Calculated properties

Crystal  Space group  Case  measured  Method  Remark  Result
Ti6NiPt  F4_132, cubic  2 + 2 superlattice  -  v2-sregTM  -  density of states within about 0.4 eV of the Fermi level 1.298 states/eV per atom
RuC2  Pmmn, orthorhombic  -  -  TM  doubtful: it relaxed to a cell whose proportions differ from the given one's by over 8%  density of states within about 0.4 eV of the Fermi level 0.374 states/eV per atom
Ti2CdAu  Pmm2, orthorhombic  3 + 3 superlattice  -  rMS-RPBEl  -  density of states within about 0.4 eV of the Fermi level 0.709 states/eV per atom
MnV2Mo  Immm  -  -  mBEEF  -  density of states within about 0.4 eV of the Fermi level 0.674 states/eV per atom
MnMoCo2Ni4  P4/mmm  1 + 1 superlattice  -  DFT (LDA)  -  density of states within about 0.4 eV of the Fermi level 1.118 states/eV per atom; spin polarisation near the Fermi level 19.32 %; largest spin moment on one atom 2.835 μB
CdZn2BiSb  P-3m1, trigonal  2 + 2 superlattice  -  hybrid DFT (HSE06)  -  density of states within about 0.4 eV of the Fermi level 0.236 states/eV per atom
Zr2V2GeSi  P4mm, tetragonal  -  -  DFT-PBEsol  -  density of states within about 0.4 eV of the Fermi level 0.517 states/eV per atom
Au3GaTe2Se2  Cm, monoclinic  2 + 2 superlattice  -  hybrid DFT (HSE06)  -  density of states within about 0.4 eV of the Fermi level 0.448 states/eV per atom
CaYPd4Si2P2  Pmn2_1, orthorhombic  2 + 2 superlattice  -  DFT (r2SCAN)  -  density of states within about 0.4 eV of the Fermi level 0.389 states/eV per atom
Y2Pt4PbGe  P-3m1, trigonal  1 + 1 superlattice  -  DFT-PBEsol  -  density of states within about 0.4 eV of the Fermi level 0.452 states/eV per atom
Sc2HfZrN4  P4/mmm, tetragonal  1 + 1 superlattice  -  r²SCAN+rVV10  -  density of states within about 0.4 eV of the Fermi level 0.212 states/eV per atom
ordered Ta0.5Nb0.5S2  R3m, rhombohedral  1 + 1 superlattice  -  SG4  -  density of states within about 0.4 eV of the Fermi level 0.549 states/eV per atom
Zr3AlC  Pm-3m, cubic  -  -  DFT (LDA)  doubtful: the average over energy may be far from the value at the Fermi level itself, and can even change the other way  density of states within about 0.4 eV of the Fermi level 0.525 states/eV per atom
Ti2ON  P-62m, hexagonal  2 + 2 superlattice  -  DFT (r2SCAN)  -  density of states within about 0.4 eV of the Fermi level 0.460 states/eV per atom
Ni2In3  P-3m1, trigonal  -  -  SG4  -  density of states within about 0.4 eV of the Fermi level 0.346 states/eV per atom
Fe3Ru  P63/mmc  -  -  DFT (LDA)  -  density of states within about 0.4 eV of the Fermi level 1.160 states/eV per atom
AgLaPdPtAl2  P2/m, monoclinic  1 + 1 superlattice  -  N12  -  density of states within about 0.4 eV of the Fermi level 0.548 states/eV per atom
cubic TaC  -  -  shear modulus = 220 GPa (B1, 300 K), Young's modulus = 560 GPa, C11 = 550 GPa (B1, single crystal, neutron data), C12 = 150 GPa (B1, single crystal, neutron data), C44 = 190 GPa (B1, single crystal, neutron data)  DFT (r2SCAN)  -  density of states within about 0.4 eV of the Fermi level 0.301 states/eV per atom; shear modulus (Hill average) 231.5 GPa; Young's modulus (Hill average) 566.4 GPa; elastic constant C11 745.5 GPa; elastic constant C12 138.8 GPa; elastic constant C44 193.0 GPa
FeCoNiPt  Pmm2  1 + 1 superlattice  -  LDA (VWN)  -  density of states within about 0.4 eV of the Fermi level 0.983 states/eV per atom; spin polarisation near the Fermi level -32.21 %; largest spin moment on one atom 2.825 μB
La2AgAuIn6  P4mm, tetragonal  2 + 2 superlattice  -  DFT (LDA)  doubtful: differences from other cells or methods may come from unequal k-meshes, smearings or other settings  density of states within about 0.4 eV of the Fermi level 0.374 states/eV per atom
OsAl2  Pnma, orthorhombic  -  -  HSE12  -  density of states within about 0.4 eV of the Fermi level 0.175 states/eV per atom
VPdPt4  C2/m  -  -  hybrid DFT (HSE06)  -  density of states within about 0.4 eV of the Fermi level 0.741 states/eV per atom
HfFeIr2Co2Al2  P-4m2, tetragonal  -  -  optB86b-vdW  -  density of states within about 0.4 eV of the Fermi level 0.752 states/eV per atom; spin polarisation near the Fermi level -41.07 %; largest spin moment on one atom 2.843 μB
CsCl-type HfRh  -  -  -  DFT-PBEsol  -  density of states within about 0.4 eV of the Fermi level 0.927 states/eV per atom